Computed values

## Lu2Ge2O7 (space group C2/m)
GGA-PBEsol results
m$_e$*: 0.40 m0